Computed values

ordered Mg₀.₅Zn₀.₅SnAs₂ (I4̄), biaxial ε∥ = +1%, (100) plane
functional: LC-ωPBE
calculated energy gap: 5.4 eV